Simulation summary

According to r²SCAN, a-HfO2-GeO2-Nb2O5-SiO2 (molar ratio 54.3:29.3:8.7:7.6) (remark: a learned potential made the glass) has a static relative permittivity of 14.2.

At the r²SCAN level, a-As47Se31Te17S5 (remark: a learned potential made the glass) shows a static relative permittivity of 13.6.

According to r²SCAN, amorphous Ta68Ti22Sc10 oxide (remark: a learned potential made the glass) has a static relative permittivity of 19.8.

At the r²SCAN level, a-HfO2-ZrO2-SiO2 (molar ratio 62:20:18) (remark: a learned potential made the glass) shows a static relative permittivity of 15.8.

At the r²SCAN level, a-Si0.75Ba0.15Al0.1O1.4N0.27 (remark: a learned potential made the glass) shows a static relative permittivity of 6.72.

At the r²SCAN level, a-B0.67Si0.33O1.09N0.38 (remark: a learned potential made the glass) shows a static relative permittivity of 4.05.

At the r²SCAN level, a-SiO2-ZrO2 (molar ratio 50:50) (remark: a learned potential made the glass) shows a static relative permittivity of 10.3.

At the r²SCAN level, amorphous Si72Zn28 oxide (remark: a learned potential made the glass) shows a static relative permittivity of 5.34.

According to r²SCAN, a-SnO2-ZnO-In2O3 (37.6 mol% ZnO and 7.5 mol% In2O3, balance SnO2) (remark: a learned potential made the glass) has a static relative permittivity of 14.8.

According to r²SCAN, a-ZrO2-TiO2 (molar ratio 73:27) (remark: a learned potential made the glass) has a static relative permittivity of 25.9.

At the r²SCAN level, a-Al0.62Si0.38O1.25N0.29 (remark: a learned potential made the glass) shows a static relative permittivity of 8.20.

According to r²SCAN, a-Ge27Se27Te24As22 (remark: a learned potential made the glass) has a static relative permittivity of 14.5.